## Cu substituting for Si at the Σ13 (510)[001] symmetric tilt grain boundary in diamond-cubic Si, q = 0, 1 solute atom per 1.51 nm²
DD-PBE0 results
remark: not checked against measurements
segregation energy at the preferred site with respect to the substitutional position in bulk Si (negative = exothermic): -0.85 eV